formula & case & theory & remark & result \\
\hline
amorphous InGaZnO4 of low density (4.75 g/cm³) & O atom (bonded to 1 In, 1 Ga and 1 Zn at 1.80 to 2.10 Å), defect-free, quenched sample 2 & r2SCAN with semicore states & such values missed their lab check; a learned potential made the glass & ¹⁷O NMR quadrupolar coupling parameter C_Q 3.44 MHz \\
amorphous InGaZnO_x (In/Ga/Zn molar ratio 2/1/1) & O atom (bonded to 2 In and 1 Ga at 1.87 to 2.17 Å) (the lower in coupling of 2 such), defect-free quenched configuration #7 & DFT-r2SCAN & such values missed their lab check; a learned potential made the glass & ¹⁷O NMR quadrupolar coupling parameter C_Q 4.04 MHz; EFG tensor asymmetry 0.69 \\